Simulation summary

crystal	space group	method	result
rhombohedral zinc silicate	#148	r2SCAN	298 K rms displacement ⟨u_c²⟩^(1/2) of zinc atoms 0.081 angstrom; root-mean-square displacement of zinc perpendicular to the c axis at 298 K 0.090 angstrom; 298 K rms displacement ⟨u_c²⟩^(1/2) of silicon atoms 0.068 angstrom; root-mean-square displacement of silicon perpendicular to the c axis at 298 K 0.076 angstrom; 298 K rms displacement ⟨u_c²⟩^(1/2) of oxygen atoms 0.087 angstrom; root-mean-square displacement of oxygen perpendicular to the c axis at 298 K 0.099 angstrom
triclinic sodium orthogermanate	#2	r2SCAN	root-mean-square displacement of sodium atoms along a at 298 K 0.111 angstrom; root mean square displacement (RMSD) of Na along the crystallographic b axis at 298 K 0.110 angstrom; 298 K rms displacement ⟨u_c²⟩^(1/2) of sodium atoms 0.113 angstrom; root-mean-square displacement of germanium atoms along a at 298 K 0.076 angstrom; root mean square displacement (RMSD) of Ge along the crystallographic b axis at 298 K 0.074 angstrom; 298 K rms displacement ⟨u_c²⟩^(1/2) of germanium atoms 0.080 angstrom
monoclinic Ca$_2$YSbO$_6$	#7	r2SCAN	root-mean-square displacement of antimony atoms along a at 298 K 0.056 angstrom; root mean square displacement (RMSD) of Sb along the crystallographic b axis at 298 K 0.054 angstrom; 298 K rms displacement ⟨u_c²⟩^(1/2) of antimony atoms 0.059 angstrom; root-mean-square displacement of oxygen atoms along a at 298 K 0.092 angstrom; root mean square displacement (RMSD) of O along the crystallographic b axis at 298 K 0.088 angstrom; 298 K rms displacement ⟨u_c²⟩^(1/2) of oxygen atoms 0.103 angstrom
orthorhombic NaCrF$_6$	#62	r2SCAN+U	root-mean-square displacement of sodium atoms along a at 298 K 0.146 angstrom; root mean square displacement (RMSD) of Na along the crystallographic b axis at 298 K 0.138 angstrom; 298 K rms displacement ⟨u_c²⟩^(1/2) of sodium atoms 0.153 angstrom; root-mean-square displacement of chromium atoms along a at 298 K 0.121 angstrom; root mean square displacement (RMSD) of Cr along the crystallographic b axis at 298 K 0.130 angstrom; 298 K rms displacement ⟨u_c²⟩^(1/2) of chromium atoms 0.124 angstrom
trigonal potassium lithium sulfate	-	r2SCAN	298 K rms displacement ⟨u_c²⟩^(1/2) of potassium atoms 0.131 angstrom; root-mean-square displacement of potassium perpendicular to the c axis at 298 K 0.144 angstrom; 298 K rms displacement ⟨u_c²⟩^(1/2) of lithium atoms 0.124 angstrom; root-mean-square displacement of lithium perpendicular to the c axis at 298 K 0.132 angstrom; 298 K rms displacement ⟨u_c²⟩^(1/2) of sulfur atoms 0.100 angstrom; root-mean-square displacement of sulfur perpendicular to the c axis at 298 K 0.106 angstrom
monoclinic rubidium molybdate	-	r2SCAN	root-mean-square displacement of rubidium atoms along a at 298 K 0.146 angstrom; root mean square displacement (RMSD) of Rb along the crystallographic b axis at 298 K 0.160 angstrom; 298 K rms displacement ⟨u_c²⟩^(1/2) of rubidium atoms 0.140 angstrom; root-mean-square displacement of molybdenum atoms along a at 298 K 0.121 angstrom; root mean square displacement (RMSD) of Mo along the crystallographic b axis at 298 K 0.128 angstrom; 298 K rms displacement ⟨u_c²⟩^(1/2) of molybdenum atoms 0.118 angstrom
orthorhombic barium zinc oxysulfide	#63	r2SCAN	root-mean-square displacement of oxygen atoms along a at 298 K 0.122 angstrom; root mean square displacement (RMSD) of O along the crystallographic b axis at 298 K 0.109 angstrom; 298 K rms displacement ⟨u_c²⟩^(1/2) of oxygen atoms 0.100 angstrom; root-mean-square displacement of sulfur atoms along a at 298 K 0.078 angstrom; root mean square displacement (RMSD) of S along the crystallographic b axis at 298 K 0.092 angstrom; 298 K rms displacement ⟨u_c²⟩^(1/2) of sulfur atoms 0.105 angstrom
monoclinic Na$_2$MnTiS$_4$	#10	r2SCAN	root-mean-square displacement of sodium atoms along a at 298 K 0.130 angstrom; root mean square displacement (RMSD) of Na along the crystallographic b axis at 298 K 0.124 angstrom; 298 K rms displacement ⟨u_c²⟩^(1/2) of sodium atoms 0.122 angstrom; root-mean-square displacement of manganese atoms along a at 298 K 0.109 angstrom; root mean square displacement (RMSD) of Mn along the crystallographic b axis at 298 K 0.093 angstrom; 298 K rms displacement ⟨u_c²⟩^(1/2) of manganese atoms 0.115 angstrom
orthorhombic MnAl$_2$TeO$_8$	#65	r2SCAN+U	root-mean-square displacement of manganese atoms along a at 298 K 0.048 angstrom; root mean square displacement (RMSD) of Mn along the crystallographic b axis at 298 K 0.054 angstrom; 298 K rms displacement ⟨u_c²⟩^(1/2) of manganese atoms 0.043 angstrom; root-mean-square displacement of aluminum atoms along a at 298 K 0.056 angstrom; root mean square displacement (RMSD) of Al along the crystallographic b axis at 298 K 0.065 angstrom; 298 K rms displacement ⟨u_c²⟩^(1/2) of aluminum atoms 0.052 angstrom
tetragonal BaSeS$_2$	#113	r2SCAN+rVV10	298 K rms displacement ⟨u_c²⟩^(1/2) of barium atoms 0.096 angstrom; root-mean-square displacement of barium perpendicular to the c axis at 298 K 0.111 angstrom; 298 K rms displacement ⟨u_c²⟩^(1/2) of selenium atoms 0.106 angstrom; root-mean-square displacement of selenium perpendicular to the c axis at 298 K 0.100 angstrom; 298 K rms displacement ⟨u_c²⟩^(1/2) of sulfur atoms 0.115 angstrom; root-mean-square displacement of sulfur perpendicular to the c axis at 298 K 0.103 angstrom
tetragonal EuMnSbF	#129	r2SCAN	298 K rms displacement ⟨u_c²⟩^(1/2) of fluorine atoms 0.116 angstrom; root-mean-square displacement of fluorine perpendicular to the c axis at 298 K 0.108 angstrom
Cs2Cu2TiSe4	P42/mcm	r2SCAN+rVV10	298 K rms displacement ⟨u_c²⟩^(1/2) of selenium atoms 0.113 angstrom; root-mean-square displacement of selenium perpendicular to the c axis at 298 K 0.104 angstrom
MgZr3N4	I4/mmm	r2SCAN	298 K rms displacement ⟨u_c²⟩^(1/2) of magnesium atoms 0.066 angstrom; root-mean-square displacement of magnesium perpendicular to the c axis at 298 K 0.068 angstrom; 298 K rms displacement ⟨u_c²⟩^(1/2) of zirconium atoms 0.053 angstrom; root-mean-square displacement of zirconium perpendicular to the c axis at 298 K 0.051 angstrom; 298 K rms displacement ⟨u_c²⟩^(1/2) of nitrogen atoms 0.061 angstrom; root-mean-square displacement of nitrogen perpendicular to the c axis at 298 K 0.060 angstrom
orthorhombic Mg$_2$HgS$_3$	#43	r2SCAN	root-mean-square displacement of sulfur atoms along a at 298 K 0.121 angstrom; root mean square displacement (RMSD) of S along the crystallographic b axis at 298 K 0.114 angstrom; 298 K rms displacement ⟨u_c²⟩^(1/2) of sulfur atoms 0.117 angstrom
rhombohedral NiCr$_3$S$_6$	#148	r2SCAN	298 K rms displacement ⟨u_c²⟩^(1/2) of nickel atoms 0.096 angstrom; root-mean-square displacement of nickel perpendicular to the c axis at 298 K 0.100 angstrom; 298 K rms displacement ⟨u_c²⟩^(1/2) of chromium atoms 0.087 angstrom; root-mean-square displacement of chromium perpendicular to the c axis at 298 K 0.078 angstrom; 298 K rms displacement ⟨u_c²⟩^(1/2) of sulfur atoms 0.089 angstrom; root-mean-square displacement of sulfur perpendicular to the c axis at 298 K 0.079 angstrom
orthorhombic MgScCrS$_4$	#74	r2SCAN	root-mean-square displacement of chromium atoms along a at 298 K 0.079 angstrom; root mean square displacement (RMSD) of Cr along the crystallographic b axis at 298 K 0.084 angstrom; 298 K rms displacement ⟨u_c²⟩^(1/2) of chromium atoms 0.082 angstrom; root-mean-square displacement of sulfur atoms along a at 298 K 0.087 angstrom; root mean square displacement (RMSD) of S along the crystallographic b axis at 298 K 0.091 angstrom; 298 K rms displacement ⟨u_c²⟩^(1/2) of sulfur atoms 0.089 angstrom